First-principles data

a-GaZnO (Ga:Zn = 5:1), O atom (neighbours Ga at 1.87 Å (which has 4 O), Ga at 1.95 Å (5 O), Ga at 2.00 Å (4 O); 1.79 Å from the defect) at an O vacancy with one H 2.9 Å away (charge 0; as H on metal; the missing O was bonded to 3 Ga; the metals nearest to the vacant site are Ga at 1.7 Å, Ga at 1.8 Å, Ga at 2.2 Å, Ga at 3.4 Å and Ga at 3.4 Å) | LAK on r2SCAN geometries (remark: not checked against measurements; a learned potential made the glass; this form is never the stable one in HSE06) | isotropic ¹⁷O hyperfine constant a$_{iso}$: -74.2 MHz | principal value of A(¹⁷O) with the smallest magnitude: -61.2 MHz | intermediate-magnitude principal component of the oxygen-17 hyperfine interaction: -61.8 MHz | ¹⁷O HFC tensor principal value of greatest magnitude: -99.7 MHz